First-principles data

- SrWO4 (P2/c), +1.5% uniaxial strain along [001]: GGA-PBEsol unit-cell parameter a 5.379 Å, b-axis length 5.751 Å, lattice parameter c 5.412 Å, volumetric mass density 6.687 g cm⁻³, average nearest-neighbour interatomic distance 1.948 Å, shortest center-to-vertex distance in the O coordination polyhedron 1.790 Å [experiment: unstrained SrWO4 (scheelite, I41/a): density = 6.35 g/cm³ (calculated from X-ray cell)]
- chalcopyrite CdGeAs2 (I-42d): optB88-vdW calculated electronic band gap 0.00 eV [experiment: band gap = 0.53 eV]
- NaHg2AlS4 (I-42m): DFT-LDA (remark: doubtful: it includes the strain energy of another functional's geometry) formation energy from the elements -0.78 eV per atom
- MgPd3Cu2 (P-3m1), +4.5% biaxial strain in the (10-10) plane: HSE06 hybrid DFT calculated electronic band gap 0.00 eV